Calculated properties

Q: What does r²SCAN+rVV10 give for Mo3Se3S2Te (space group P1, No. 1)?
A: The density is 6.240 g/cm³, the mean distance to the nearest neighbour is 2.436 Å, the lattice constant a is 5.944 Å, the lattice constant b is 5.961 Å, the lattice constant c is 7.038 Å and the mean distance from the Mo site to its 6 nearest neighbours is 2.565 Å.